Calculated properties

formula, space group, case, lab value, method, calculated VBM–CBM gap [eV]
V3ZnC2, P6_3/mmc, -, -, optB86b-vdW, 0.00
B-V2O5, -, +1.5% (010) biaxial strain, unstrained V2O5 (Pmmn): band gap 2.4 eV, HSE, 2.60
MgBeGe2P4, I-4, -, -, r²SCAN, 1.48
CdSnTeO6, P312, -, -, AM05, 1.56
cubic Zr2C, Fd-3m, -, -, r2SCAN+SOC, 0.00
Zr2TiSiO8, Imm2, with the lattice vectors of Zr2TiGeO8, -, revTPSS, 2.48
Hf3SiC, Pm-3m, -, -, AM05, 0.00
ZrMo2O8, P-3m1, -, -, HSE06+D3(BJ), 4.74
CoNiGeSi, Pmn2_1, with the lattice vectors of IrNiGeSi, -, HSE03+SOC, 0.00
Ta4CoSi, I422, uniaxial strain ε = -1.6% along [110], -, HSE03+SOC, 0.00
CsRb2InI6, R3, with the lattice vectors of CsRb2YI6, -, r2SCAN+D3(BJ), 2.25
NbS, Pm-3m, -, -, PBEsol+DMFT, 0.00
K2YBiS4, P2/m, +2.25% uniaxial strain along [100], -, AM05, 2.17
TiSnTe2Se2, C2, -, -, r²SCAN, 0.31
Rh2ZnAl, Fm-3m, -, -, HISS, 0.00
HgAlAsSe, R3m, -, -, HSE, 1.10